When orthorhombic CuGe₂As₃ (010) (Imm2) (slab thickness = 5.9 Å) is calculated with HSE06 hybrid DFT (remark: doubtful: it includes the strain energy of another functional's geometry), the surface formation energy is 0.7 J m⁻².